crystal	case	functional	remark	result
HCOOH on an a-InGaZnO4 surface with an OH density of 6.9 nm⁻²	not dissociated, surface concentration 0.86E14 cm-2	r2SCAN+rVV10	one small patch, and a learned potential made the glass; the surface is metastable, as it has a lower form	shortest bond from adsorbate O to surface Ga 2.19 Å; shortest hydrogen bond (O-H···O, from the adsorbate's H to the acceptor) 1.30 Å; largest change in O-H bond length on adsorption 0.153 Å; largest change in C-O bond length on adsorption -0.059 Å; largest change in C-H bond length on adsorption 0.001 Å
O3 on the bare GaAs(110) surface	not dissociated, surface concentration 0.74E14 cm-2	r2SCAN+rVV10	at best metastable, as a reacted form is lower in r2SCAN+rVV10; a bond of the surface opens	shortest bond from adsorbate O to surface Ga 1.93 Å; shortest bond from adsorbate O to surface As 1.90 Å; largest change in O-O bond length on adsorption 0.245 Å
OH adsorbed on hydroxylated β-Ga2O3(010), with 5.8 terminal OH and 5.8 bridging OH per nm²	coverage 0.73 per nm², intact	r2SCAN+rVV10	-	shortest bond from adsorbate O to surface Ga 1.98 Å; shortest hydrogen bond (O-H···O, from the adsorbate's H to the acceptor) 2.02 Å; largest change in O-H bond length on adsorption 0.008 Å